Calculated properties

Crystal  System  Theory  Remark  Core-level Al 2p3/2 binding energy (from the vacuum level of the adsorbate-free surface, calibrated to one measured line) [eV]
amorphous Al2O3 with a surface fluorine density of 7.2 nm⁻²  surface Al atom (bonded to F and 4 O, and to N of the adsorbate; 1.7 Å below the adsorbate-free surface's top heavy atom) beside intact adsorbed SiMe2(NMe2)2, adsorbed at an areal density of 0.90/nm²  HSE06 ΔSCF on r2SCAN+rVV10 geometries  its lab check passed, but had no case like this; one small patch, and a learned potential made the glass; the surface is metastable, as it has a lower form; its calibration, in a metal, may not carry over  81.78